Computed values

formula & system & functional & remark & ground-state multiplicity \\
\hline
gaseous CoCp(CO)(py) & name: carbonyl(cyclopentadienyl)(pyridine)cobalt & ωB97M-V//ωB97X-D3(BJ) & a ground state's spin is unsure & 3 \\
gaseous Mo(OOH)Br3 & - & ωB97M-V//ωB97X-D3(BJ) & - & 3 \\
gaseous CoCp(CO)(NMe3)⁻ & in loosely held pieces, anion of: carbonyl(cyclopentadienyl)(trimethylamine)cobalt & ωB97M-V//ωB97X-D3(BJ) & spin-contaminated & 2 \\
gaseous NMe2⁺ & rearranged, cation of: dimethylaminyl radical & ωB97M-V//ωB97X-D3(BJ) & - & 1 \\